## InGaZnO4 (amorphous, quench rate = 3 K/ps), Zn atom (neighbours O at 1.95, 2.03, 2.04, 2.09 and 2.30 Å; nearest metal Zn at 2.76 Å; 5.06 Å from the defect) at an O vacancy holding one H (charge 0; as H on metal; the missing O was bonded to 1 In, 1 Ga and 1 Zn; nearest metals Ga at 2.0 Å, In at 2.0 Å, Zn at 2.1 Å, Zn at 2.8 Å and Ga at 3.0 Å)
r²SCAN results
remark: a learned potential made the glass; it may ionize in a larger cell; this form is never the stable one in HSE06
integrated s spin density within the atom's PAW sphere: 0.007 electrons
p component of the local spin magnetization in the PAW sphere: 0.004 electrons
d-projected spin population within the atomic PAW sphere: 0.001 electrons